At the HSE06 level, nitrogen-site oxygen next to gallium-site scandium (ON–ScGa) in hexagonal GaN shows a magnetic moment (q = +1) of 0 Bohr magnetons. At the r2SCAN level, a (001)-oriented YMg11Pd surface (space group C2/m, No. 12) (terminated by half a layer of MgPd over 2 Mg) shows a surface energy γ of 0.92 J/m². According to r2SCAN, a (101)-oriented Zr8Pd3Zn surface (space group P4/mmm, No. 123) (terminated by half a layer of Zn over Zr) has a surface energy γ of 1.99 J/m². According to r2SCAN+U, a (010)-oriented In2V2O7 surface (space group Cm, No. 8) (terminated by In over 2 O, from the bulk band edges) has an E_vac − E_VBM of 5.29 eV. At the r2SCAN+rVV10 level, a (010)-oriented ordered Ba2Ge0.5Si0.5S4 surface (space group Pmc2_1, No. 26) (terminated by Ba over 2 S) shows an outward relaxation of surface Ba atoms relative to the slab center of -0.19 angstrom. At the HSE06 level, Bi2TeS5 (space group Cmcm) shows a calculated electronic band gap of a single layer of 1.31 eV. At the r2SCAN+rVV10 with HSE06 band edges level, a tellurium vacancy defect (VTe) in rhombohedral Sb2Te3 (6c site at fractional coordinates (0, 0, 0.21), growth optimized for forming this defect) (remark: further charges may be stable) shows a defect formation enthalpy with the Fermi energy at midgap of 1.22 eV. According to r2SCAN with HSE06 band edges, magnesium-site aluminum (AlMg) in double perovskite Sr2MgMoO6 (space group I4/m, No. 87) (growth conditions most conducive to defect formation) (remark: further charges may be stable) has a defect formation enthalpy with the Fermi energy at midgap of -1.42 eV. According to r2SCAN, the (001) surface of B19 TiPd (space group Pmma) (ending in Ti over Pd) has an outward relaxation of surface Ti atoms relative to the slab center of -0.14 angstrom. At the r2SCAN+rVV10 level, a (001)-oriented Ba3In2P4 surface (space group C2/c, No. 15) (terminated by half a layer of Ba over In) shows a mean specific surface energy of 0.67 J/m², a filled surface-state position with respect to the VB maximum of 0.29 eV and a mean tensile surface stress averaged over in-plane directions of 0.1 N/m. At the r2SCAN+rVV10 level, a (001)-oriented C6H2Cl4InN2S4 surface (space group Cmcm, No. 63) (terminated by 0.5 Cl (out of S2Cl) over half a layer of InCl2, N, S2Cl0.5 (out of S2Cl), 2 C, C2H2, 2 C and S2Cl) shows a direction-averaged surface stress (tensile positive) of 0.0 N/m. According to r2SCAN+rVV10, a (001)-oriented Ba8Sb4H2O surface (space group I4/mmm, No. 139) (terminated by Ba over Sb) has a mean specific surface energy of 0.42 J/m², a filled surface-state position with respect to the VB maximum of 0.49 eV and a mean tensile surface stress averaged over in-plane directions of 0.8 N/m. At the HSE06 level, oxygen-site fluorine (FO) in delafossite AgGaO2 (space group R-3m, No. 166) (remark: further charges may be stable) shows a donor level (0/+1) above Ev of 1.98 eV and a donor ionization energy (0/+1) of 0.04 eV. According to r2SCAN with HSE06 band edges, an oxygen vacancy defect (VO) in Ca2PdO4 (space group Pbam, No. 55) (4g site at (0.21, 0.05, 0)) (remark: further charges may be stable) has an acceptor ionization energy (-1/0) of 1.65 eV, an acceptor level (-1/0) below Ec of 0.79 eV, a double acceptor level (-2/-1) above Ev of 2.33 eV and a double acceptor level (-2/-1) below Ec of 0.11 eV. According to r2SCAN, a (100)-oriented BaMg4Sn2 surface (space group P4_2/mnm, No. 136) (terminated by Sn over Mg) has a vacuum work function of 3.89 eV. At the r2SCAN+rVV10 with HSE06 band edges level, oxygen-site sulfur (SO) in C6H6N4O3Pb (space group P-1, No. 2) (Wyckoff site 2i, x = 0.19, y = 0.34, z = 0.51) (remark: further charges may be stable) shows a donor level (0/+1) above Ev of 0.71 eV and a donor ionization energy (0/+1) of 2.89 eV. According to r2SCAN+rVV10 with HSE06 band edges, As on P's site in MgSnAsP (space group I212121) (in the growth that favours it most) has a formation energy at the VBM for charge state +2 of 0.81 eV and a formation energy at the VBM for charge state 0 of -0.05 eV. At the r2SCAN level, a (001)-oriented TiCuSi surface (space group Pnma, No. 62) (terminated by Ti over Si) shows a surface energy γ of 2.35 J/m². According to r2SCAN, a (110)-oriented Gd2Ni2In surface (space group Cmmm, No. 65) (terminated by Gd over Ni) has a direction-averaged surface stress (tensile positive) of 1.2 N/m. According to HSE06, SnGe2Te2Se (space group Cmc21) has a calculated electronic band gap of a single layer of 2.01 eV. According to r2SCAN, migration of the tin interstitial in diamond-cubic C (q = +2) (remark: r2SCAN's barrier changed by -0.55 eV from the smaller supercell to the larger, so it may not be converged in the cell's size; In r2SCAN a form with the displaced host atom further from the guest, or the host further rearranged, lies up to 0.5 eV below the lowest compact form) has a migration energy barrier for 3D percolation of 4.26 eV. At the r2SCAN level, Fe in dilute solid solution in Sc8C4N (space group R-3m, No. 166) (remark: it replaces Sc; with a chemical potential of -0.36 eV for the replaced atom) shows an enthalpy of dissolution of the solute from its elemental form of 1.15 eV. At the HSE06 level, silicon-site arsenic next to a silicon vacancy defect (AsSi–VSi) in low quartz (SiO2) (remark: As_Si–v_Si(+1) may not be converged) shows a donor level (0/+1) above Ev of 2.47 eV and a donor ionization energy (0/+1) of 5.31 eV. According to r2SCAN with HSE06 band edges, Tb on La's site in LaV3O9 (space group P21/m) (in the growth that favours it most) (remark: further charges may be stable) has a defect formation enthalpy with the Fermi energy at midgap of 0.70 eV.